r2SCAN+rVV10 gives adsorbed CF<sub>2</sub> on Ge(110):H with every surface Ge site bearing one H (adsorbed as the whole molecule, 0.74 per square nanometre) (remark: at best metastable, as a reacted form is lower in r2SCAN+rVV10) a min. d(C–H), adsorbate C to surface H of 1.23 Å and a largest change in C-F bond length on adsorption of 0.031 Å.